Simulation summary

[transition-state theory on rev-vdW-DF2//r²SCAN+rVV10 (no better than guessing on published processes)] bare TiN(100) versus amorphous SiO2 with 4.1 OH per nm², initial uptake of bis(cyclopentadienyl)ruthenium after the inhibitor trimethoxy(propyl)silane (100 Pa; a full layer wherever it stays), precursor at 10 Pa (remark: this method missed its lab check on sticking probabilities; first steps on ideal surfaces, not a film's selectivity; one patch of a glass that a learned potential made; the limits are for a further step that takes 1 s or no time; the slab has a lower form; this approach missed its lab check on selectivity; uptake on TiN(100) may be too high): lower limit of log10 of the uptake rate on TiN(100) over that on SiO2 (150 °C) = 5.2, lower limit of log10 of the uptake rate on TiN(100) over that on SiO2 (250 °C) = 3.4, lower limit of log10 of the uptake rate on TiN(100) over that on SiO2 (350 °C) = 2.3, upper limit of log10 of the uptake rate on TiN(100) over that on SiO2 (150 °C) = 10.3, upper limit of log10 of the uptake rate on TiN(100) over that on SiO2 (250 °C) = 7.5, upper limit of log10 of the uptake rate on TiN(100) over that on SiO2 (350 °C) = 5.7